DFT results

Calculations on InGaSTe (P-3m1) (-0.5% biaxial strain in the (0001) plane) with HSE06+D3(BJ) yield a mean atomic volume of 26.5 Å³ per atom.